{"compound": "(0001) facet of wurtzite-type ZnO bearing 5.6 bridging hydroxyl (OH) groups per square nanometer", "system": "reaction O-H* + Ru(EtCp)2 → O-Ru(EtCp)* + EtCpH (Ru(EtCp)2 = bis(ethylcyclopentadienyl)ruthenium) at a full inhibitor layer of butanethiol (bound by BuSH + OH* → C4H9S* + H2O; 5.5 per nm²), less one molecule per cell,, in-plane cell area 1.44 nm²", "method": "optB88-vdW//r2SCAN+rVV10", "remark": "not checked against measurements; from a constrained structure, not a true saddle; the polar slab has an unscreened field", "ΔE_TS (vs. separated reactants) [eV]": 3.93, "reaction barrier from the adsorbed state [eV]": 4.70, "TS energy on the inhibited surface relative to that on the uninhibited surface, each at its best site [eV]": 3.33}
{"compound": "bare Cu(111)", "system": "dicarbonyl(cyclopentadienyl)cobalt adsorbed on a full inhibitor layer of butanethiol (bound by BuSH → C4H9S* + ½ H2; 6.1 per nm²), less one molecule per cell,, 1.48 nm² cell", "method": "transition-state theory on r2SCAN+rVV10", "remark": "not checked against measurements; with estimated vibrations", "log10 of the first-order rate constant for molecular desorption in s⁻¹ at 150 °C": 12.6}
{"compound": "OH/H-terminated Si0.5Ge0.5(100) (Si-OH and Ge-H on every dimer, alternating from side to side along the row)", "system": "reaction Ru(tmm)(CO)3 → Ru(tmm)(CO)2* + CO (Ru(tmm)(CO)3 = tricarbonyl(trimethylenemethane)ruthenium), in-plane cell area 1.22 nm²", "method": "r2SCAN+rVV10", "remark": "one random arrangement of the alloy", "d_TS(Ru–O) of the bond formed in the reaction [angstrom]": 2.63, "d_TS(Ru–C) of the bond cleaved in the reaction [angstrom]": 2.62, "lower bound on ν_imag of the transition state [cm^-1]": 126}
{"compound": "bare TiN(100)", "system": "SiH3(NSi2H6) adsorbed on a full inhibitor layer of butanethiol (bound by BuSH → C4H9S* + ½ H2; 5.6 per nm²), 1.78 nm² cell", "method": "optB88-vdW//r2SCAN+rVV10", "remark": "not checked against measurements; the reference layer relaxed to a lower form", "energy of molecular adsorption, with negative values meaning bound [eV]": -0.46}
{"compound": "(OH + H)/Si(100)-(2×1) (1 OH and 1 H per dimer, all OH on the same side of the row)", "system": "reaction O-H* + HfCp(NMe2)3 → O-Hf(NMe2)3* + CpH (HfCp(NMe2)3 = (cyclopentadienyl)tris(dimethylamido)hafnium), A = 1.18 nm², P = 10 Pa", "method": "transition-state theory on rev-vdW-DF2//r2SCAN+rVV10", "remark": "this method missed its lab check on sticking probabilities; a higher saddle may lie on the way; a lower path may exist; with estimated vibrations", "log10 of the rate constant from the adsorbed state in s⁻¹ at 250 °C": 4.9}
{"compound": "disordered RuO2 layer on Ru(0001), with 3.8 OH per nm² (a model of ruthenium's native oxide)", "system": "reaction C6H6N* + H2O → aniline + OH* at a full inhibitor layer of aniline (bound by aniline + OH* → C6H6N* + H2O; 3.8 per nm²), 1.57 nm² cell", "method": "r2SCAN+rVV10", "remark": "this method missed its lab check on layers' densities and losses; one patch of a glass that a learned potential made", "reaction energy from the separated reactants to the adsorbed products [eV]": -0.17, "ΔE, separated reactants → separated products [eV]": 0.74}
{"compound": "SiO2(101) (α-cristobalite, 4.9 single SiOH/nm²)", "system": "tricarbonyl(trimethylenemethane)ruthenium adsorbed on a full inhibitor layer of (dimethylamino)trimethylsilane (bound by SiMe3(NMe2) + H* → SiC3H9* + C2H7N; 2.5 per nm²), in-plane cell area 1.63 nm²", "method": "optB88-vdW//r2SCAN+rVV10", "remark": "not checked against measurements", "energy of molecular adsorption, with negative values meaning bound [eV]": -0.62}
{"compound": "bare W(110)", "system": "H2O adsorbed on a full inhibitor layer of pyrrole (bound by pyrrole → C4H4N* + ½ H2; 4.7 per nm²), 1.48 nm² cell", "method": "r2SCAN+rVV10", "remark": "this method missed its lab check on layers' densities and losses", "energy of molecular adsorption, with negative values meaning bound [eV]": -0.49}
{"compound": "amorphous HfO2 with 6.7 OH per nm²", "system": "(dimethylamino)dimethyl(octyl)silane adsorbed, 2.39 nm² cell, gas at 10 Pa", "method": "transition-state theory on HSE06-D3(BJ)//r2SCAN+rVV10", "remark": "not checked against measurements; includes a rearrangement of the surface; one patch of a glass that a learned potential made", "log10 of the equilibrium fractional coverage by the intact molecule at 250 °C, ignoring reactions": 0.0}
{"compound": "bare (0001) face of ruthenium", "system": "reaction HfCp(NMe2)3 → C11H22HfN3* + H* (by C-H scission; HfCp(NMe2)3 = (cyclopentadienyl)tris(dimethylamido)hafnium) at a full inhibitor layer of 1-octanethiol (bound by OctSH → C8H17S* + ½ H2; 5.7 per nm²), less one molecule per cell,, A = 1.57 nm², P = 10 Pa", "method": "transition-state theory on optB88-vdW//r2SCAN+rVV10", "remark": "not checked against measurements; from a constrained structure, not a true saddle; the final products' energy is unknown; the inhibitors move aside, over an unknown barrier; the reference layer relaxed to a lower form; with estimated vibrations", "log10 of the site-normalized net reaction rate in s⁻¹ at 150 °C, with competing channels neglected": -45.6, "log10 of the site-normalized net reaction rate in s⁻¹ at 250 °C, with competing channels neglected": -38.2, "log10 of the site-normalized net reaction rate in s⁻¹ at 350 °C, with competing channels neglected": -33.2}
{"compound": "bare (110) face of tantalum", "system": "reaction HfCl4 → HfCl3* + Cl* at a full inhibitor layer of aniline (bound by aniline → C6H6N* + ½ H2; 2.4 per nm²), A = 1.23 nm², P = 10 Pa", "method": "transition-state theory on r2SCAN+rVV10", "remark": "not checked against measurements; an unconfirmed saddle; the product can fall back, so it assumes a further step that takes 1 s; with estimated vibrations", "log10 of the site-normalized net reaction rate in s⁻¹ at 150 °C, with competing channels neglected": -2.4, "log10 of the site-normalized net reaction rate in s⁻¹ at 250 °C, with competing channels neglected": -4.5, "log10 of the site-normalized net reaction rate in s⁻¹ at 350 °C, with competing channels neglected": -5.8}
{"compound": "bare Rh(111)", "system": "reaction [C4H9S]* + MoO2Cl2 → Cl* + [C4H9S]MoO2Cl at a full inhibitor layer of butanethiol (bound by BuSH → C4H9S* + ½ H2; 7.0 per nm²), 0.99 nm² cell, gas at 10 Pa", "method": "transition-state theory on optB88-vdW//r2SCAN+rVV10", "remark": "not checked against measurements; a lower path may exist; an inhibitor lifts off the surface, over an unknown barrier; from a constrained structure, not a true saddle; includes a rearrangement of the surface; its electronic state is in doubt; r2SCAN+rVV10's magnetism here may be an artefact; the final products' energy is unknown; with estimated vibrations", "log10 of the site-normalized net reaction rate in s⁻¹ at 250 °C, with competing channels neglected": -44.6, "log10 of the site-normalized net reaction rate in s⁻¹ at 400 °C, with competing channels neglected": -34.6, "log10 of the site-normalized net reaction rate in s⁻¹ at 550 °C, with competing channels neglected": -28.3}
{"compound": "Ge(100)-(2×1), with one H on each dimer atom", "system": "reaction AsH3 → AsH2* + H*, 1.28 nm² cell", "method": "r2SCAN+rVV10", "d_TS(As–Ge) of the bond formed in the reaction [angstrom]": 2.48, "d_TS(H–Ge) of the bond formed in the reaction [angstrom]": 2.08, "d_TS(As–H) of the bond cleaved in the reaction [angstrom]": 1.60, "lower bound on ν_imag of the transition state [cm^-1]": 764}
{"compound": "wurtzite CoO(0001) with 5.7 bridging OH per nm² (a model of cobalt's native oxide)", "system": "reaction O-[C6H11]* + MoO2Cl2 → O-MoOCl2(O[C6H11])* at a full inhibitor layer of 3-hexyne (bound by hexyne + H* → C6H11*; 2.8 per nm²), 1.40 nm² cell", "method": "optB88-vdW//r2SCAN+rVV10", "remark": "not checked against measurements; this method nearly closes the oxide's gap", "reaction energy from the separated reactants to the adsorbed products [eV]": -0.37}
{"compound": "θ-TaN(0001), with a full layer of NH in the places of the next N", "system": "MoF6 adsorbed, 0.89 nm² cell, gas at 10 Pa", "method": "transition-state theory on optB88-vdW//r2SCAN+rVV10", "remark": "not checked against measurements; includes a rearrangement of the surface; its electronic state is in doubt", "log10 of the equilibrium fractional coverage by the intact molecule at 250 °C, ignoring reactions": -0.1}
{"compound": "bare (110) face of molybdenum", "system": "reaction Al(iBu)3 → Al(iBu)2* + iBu* (Al(iBu)3 = triisobutylaluminium) at a full inhibitor layer of (dimethylamino)trimethylsilane (bound by SiMe3(NMe2) → SiC5H14N* + ½ H2; 2.0 per nm²), less one molecule per cell,, in-plane cell area 1.54 nm²", "method": "r2SCAN+rVV10", "reacting Al-C distance at the transition state [angstrom]": 2.56, "reacting Al-Mo distance at the transition state [angstrom]": 2.72, "reacting C-Mo distance at the transition state [angstrom]": 2.36}
{"compound": "amorphous Si3N4 with 4.3 NH2 and 4.3 NH per nm²", "system": "reaction N-H* + Ru(EtCp)2 → N-Ru(EtCp)* + EtCpH (Ru(EtCp)2 = bis(ethylcyclopentadienyl)ruthenium) at a full inhibitor layer of phenol (bound by phenol → C6H5O* + H*; 1.7 per nm²), less one molecule per cell,, 1.16 nm² cell, gas at 10 Pa", "method": "transition-state theory on r2SCAN+rVV10", "remark": "not checked against measurements; its edge-sharing tetrahedra may be unusually reactive; one patch of a glass that a learned potential made; the slab has a lower form; with estimated vibrations", "activation energy from the local Arrhenius slope for gaseous product desorption at 250 °C [eV]": 1.31, "log10 of the frequency factor for desorption of the gaseous product in s⁻¹ at 250 °C": 18.4, "decadic logarithm of the rate constant for release of the gaseous product from the surface in s⁻¹ at 250 °C": 5.8}
{"compound": "hydroxylated rutile SnO2(110), with 4.7 terminal OH and 4.7 bridging OH per nm²", "system": "reaction O-H* + Ru(tmm)(CO)3 → O-Ru(CO)3(tmm·H)* (Ru(tmm)(CO)3 = tricarbonyl(trimethylenemethane)ruthenium) at a full inhibitor layer of (dimethylamino)trimethylsilane (bound by SiMe3(NMe2) + H* → SiC3H9* + C2H7N; 2.3 per nm²), 1.29 nm² cell", "method": "HSE06-D3(BJ)//r2SCAN+rVV10", "remark": "not checked against measurements; from a constrained structure, not a true saddle; other bonds change too; sensitive to the slab's thickness", "ΔE_TS (vs. separated reactants) [eV]": 3.14, "reaction barrier from the adsorbed state [eV]": 3.59, "TS energy on the inhibited surface relative to that on the uninhibited surface, each at its best site [eV]": 2.49}
{"compound": "amorphous Al2O3 with 7.2 OH per square nanometre, following O-H* + MoO2Br2 → O-MoO2Br* + HBr", "system": "H2 adsorbed, in-plane cell area 1.11 nm²", "method": "r2SCAN+rVV10", "remark": "not checked against measurements; one patch of a glass that a learned potential made; the slab has a lower form", "energy of molecular adsorption, with negative values meaning bound [eV]": -0.12}
{"compound": "Mo native oxide, modeled as a-MoO3 with 4.1 OH/nm²", "system": "reaction O-H* + MoCl5 → O-MoCl4* + HCl at a full inhibitor layer of acetic acid (bound by AcOH + OH* → C2H3O2* + H2O; 4.1 per nm²), less one molecule per cell,, A = 1.46 nm², P = 10 Pa", "method": "transition-state theory on HSE06-D3(BJ)//r2SCAN+rVV10", "remark": "not checked against measurements; from a constrained structure, not a true saddle; one patch of a glass that a learned potential made; the products lie above the transition state; the reference layer relaxed to a lower form; with estimated vibrations", "Arrhenius parameter E_a for the rate constant from the adsorbed state at 400 °C [eV]": 0.33, "log10 of the rate constant from the adsorbed state in s⁻¹ at 400 °C": 10.8}
{"compound": "model native oxide of W: a-WO3, 4.1 OH nm⁻²", "system": "HfCl4 adsorbed on a full inhibitor layer of butylphosphonic acid (bound by BuPO3H2 + OH* → PC4H10O3* + H2O; 1.4 per nm²), less one molecule per cell,, in-plane cell area 1.46 nm²", "method": "transition-state theory on r2SCAN+rVV10", "remark": "not checked against measurements; one patch of a glass that a learned potential made; with estimated vibrations", "Arrhenius parameter E_a of molecular desorption at 250 °C [eV]": 1.15, "log10 of the pre-exponential factor for molecular desorption in s⁻¹ at 250 °C": 17.3, "log10 of the first-order rate constant for molecular desorption in s⁻¹ at 150 °C": 3.5, "log10 of the first-order rate constant for molecular desorption in s⁻¹ at 250 °C": 6.1, "log10 of the first-order rate constant for molecular desorption in s⁻¹ at 350 °C": 7.9}
{"compound": "bare W-terminated WC(0001)", "system": "reaction RuCp2 → C10H9Ru* + H* (by C-H scission; RuCp2 = bis(cyclopentadienyl)ruthenium), A = 0.88 nm², P = 10 Pa", "method": "transition-state theory on r2SCAN+rVV10", "remark": "this method missed its lab check on sticking probabilities; a lower, reacted state exists; the adsorbed molecule has a nearly broken bond; the saddle may be that of another motion", "Arrhenius parameter E_a for the rate constant from the adsorbed state at 250 °C [eV]": 0.44, "log₁₀ of the Arrhenius prefactor for the surface reaction starting from the adsorbed state, in s⁻¹, at 250 °C": 13.0, "log10 of the rate constant from the adsorbed state in s⁻¹ at 250 °C": 8.7}
{"compound": "amorphous Si2N2O (1.7 NH2/nm², 3.4 OH/nm², 3.4 NH/nm²)", "system": "reaction N-H* + Hf(MeCp)2Me(OMe) → N-Hf(MeCp)2Me* + MeOH (Hf(MeCp)2Me(OMe) = methoxo(methyl)bis(methylcyclopentadienyl)hafnium), A = 1.18 nm², P = 10 Pa", "method": "transition-state theory on rev-vdW-DF2//r2SCAN+rVV10", "remark": "this method missed its lab check on sticking probabilities; its edge-sharing tetrahedra may be unusually reactive; one patch of a glass that a learned potential made; the slab has a lower form; with estimated vibrations", "log10 of the site-normalized net reaction rate in s⁻¹ at 150 °C, with competing channels neglected": -7.2, "log10 of the site-normalized net reaction rate in s⁻¹ at 250 °C, with competing channels neglected": -6.6, "log10 of the site-normalized net reaction rate in s⁻¹ at 350 °C, with competing channels neglected": -6.2, "log10 of the site-normalized net reaction rate in s⁻¹ at 450 °C, with competing channels neglected": -5.8}